Computed values

Q: What does r2SCAN meta-GGA give for Sc8CoCu2 (C2/m)?
A: The ratio of the second-largest to the largest principal plasma energy is 0.98, the flat-surface solar absorptance is 47 %, the light transmittance τv of a layer of thickness 200 nm under daylight illumination is 0.00 %, the negative of the ratio of the real to the imaginary part of the permittivity at 555 nm is 0.00, the reflectivity R(λ = 555 nm) is 48 % and the difference in reflectivity between polarization directions at a wavelength of 555 nm is 2 points.

Task: estimate the r2SCAN meta-GGA result for PdSnS (P2_13, cubic).
Answer: ρ 7.25 g/cc, ΔE vs. competing phases -31 meV per atom and E_coh per atom 3.95 eV/atom

Task: estimate the r2SCAN meta-GGA result for the (221) surface of Ti3Co5 (Cmmm).
Answer: surface energy 2.4 J/m^2

Task: estimate the PBEsol with the coupling to phonons result for ZrTi3As4 (P3m1, trigonal).
Answer: γ 9.03 mJ/(mol K²)

Task: estimate the r²SCAN, harmonic result for Tl6WO12 (R-3, rhombohedral).
Answer: r2SCAN frequency of the highest-lying Γ phonon before the LO-TO correction 797 cm⁻¹, largest-magnitude imaginary frequency in the r2SCAN phonon spectrum (shown as negative, 0 if none) -47 cm⁻¹, lowest Γ-point optical phonon frequency (r2SCAN, negative if imaginary) -22 cm⁻¹, highest r2SCAN phonon frequency 798 cm⁻¹ and lowest cell-doubling phonon frequency (r2SCAN, negative if imaginary) -47 cm⁻¹

Task: estimate the r2SCAN meta-GGA result for NaNiIO6 (P312).
Answer: rigidity modulus 41 GPa and modulus of elasticity 102 GPa

Q: What does r2SCAN meta-GGA give for the (110) Cs2MgS2 surface (Ibam, orthorhombic)?
A: The surface energy is 0.2 J/m^2.

Task: estimate the r²SCAN+rVV10 result for LiRh2Sb (Fm-3m, cubic).
Answer: ratio of the second-largest to the largest principal plasma energy 1, flat-surface solar absorptance 48 %, light transmittance τv of a layer of thickness 10 nm under daylight illumination 26 %, negative of the ratio of the real to the imaginary part of the permittivity at 633 nm 0.00, reflectivity R(λ = 633 nm) 47 % and difference in reflectivity between polarization directions at a wavelength of 633 nm 0 points